Calculated properties

Within DFT-HSE06, rhodium incorporated on the gallium sublattice (RhGa) in InGaZnO₄ (IGZO) [P2/m] (Ga and Zn ordered in rows, charge 0, spin 1, about Cs symmetry, nucleus: Rh with 5 O at 2.01 to 2.05 Å, part of the defect and with the most spin) (remark: transition-metal guests' couplings missed their lab check; the orbital term is left out, and may be large) is found to have a smallest-magnitude eigenvalue of the ¹⁰³Rh hyperfine tensor A of 29.6 MHz, a second-largest-magnitude principal value of the ¹⁰³Rh hyperfine tensor of 33.6 MHz, a largest-magnitude eigenvalue of the ¹⁰³Rh hyperfine tensor A of 104 MHz and a core-polarization contribution to the ¹⁰³Rh Fermi-contact hyperfine term of 14.4 MHz.